{"compound": "C_i defect near the interface of nitrided SiO2 on the (11-20) face of 4H-SiC", "system": "0.9 Å into the amorphous SiO2 from interface 2, bonded to 1 N at charge +2, bonded to 1 H + 1 O + 2 Si at charge -2", "method": "HSE", "remark": "one site in one model; one charge is only metastable; this method missed its lab check", "transition level above valence band of 4H-SiC (+2/+1) [eV]": -0.03, "transition level below conduction band of 4H-SiC (+2/+1) [eV]": 3.16, "transition level above valence band of amorphous SiO2 (+2/+1) [eV]": 2.57, "transition level below conduction band of amorphous SiO2 (+2/+1) [eV]": 4.91}